First-principles data

a fit to the RPA's screening (on r²SCAN's bands) run on K6MgBr2Cl6 [Fm-3m] finished: inverse screening length μ = 1.23 Å⁻¹
a fit to the RPA's screening (on r²SCAN's bands) run on InGeSiP [Pmc21] finished: inverse screening length μ = 1.20 Å⁻¹
a fit to the RPA's screening (on r²SCAN's bands) run on SiS [#36] finished: inverse screening length μ = 1.20 Å⁻¹
a fit to the RPA's screening (on r²SCAN's bands) run on MgZnGe2As4 [P2221] finished: inverse screening length μ = 1.17 Å⁻¹
a fit to the RPA's screening (on r²SCAN's bands) run on Al₂S₃ [#62] finished: inverse screening length μ = 1.25 Å⁻¹
a fit to the RPA's screening (on r²SCAN's bands) run on Bi₂O₃ [#61] finished: inverse screening length μ = 1.27 Å⁻¹
a fit to the RPA's screening (on r²SCAN's bands) run on NaNbO3 [R3c] finished: inverse screening length μ = 1.36 Å⁻¹
a fit to the RPA's screening (on r²SCAN's bands) run on BeAl4S7 [Cc] finished: inverse screening length μ = 1.25 Å⁻¹
a fit to the RPA's screening (on r²SCAN's bands) run on SiTe [#36] finished: inverse screening length μ = 1.17 Å⁻¹
a fit to the RPA's screening (on r²SCAN's bands) run on cotunnite HfO₂ [#62] finished: inverse screening length μ = 1.58 Å⁻¹
a fit to the RPA's screening (on r²SCAN's bands) run on CuAl₃SiAs₄Te [#1] finished: inverse screening length μ = 1.19 Å⁻¹
a fit to the RPA's screening (on r²SCAN's bands) run on YIn11N12 [Pmc21] finished: inverse screening length μ = 1.29 Å⁻¹